Simulation summary

amorphous SiO2 with 4.1 OH per nm², (cyclopentadienyl)tris(dimethylamido)hafnium adsorbed on a full inhibitor layer of trimethoxy(propyl)silane (bound by Si(nPr)(OMe)3 + H* → SiC5H13O2* + CH4O; 2.8 per nm²), less one molecule per cell,, 1.45 nm² cell; transition-state theory on ωB97M-V//r²SCAN+rVV10 (remark: not checked against measurements; one patch of a glass that a learned potential made; the adsorbed precursor has a lower state, perhaps behind a barrier; the slab has a lower form; with estimated vibrations); E$_{a}$(molecular desorption, 250 °C) in the Arrhenius rate law 0.94 eV; decadic logarithm of the molecular desorption rate constant in s⁻¹ at 150 °C 7.9; decadic logarithm of the molecular desorption rate constant in s⁻¹ at 250 °C 10.1; decadic logarithm of the molecular desorption rate constant in s⁻¹ at 350 °C 11.5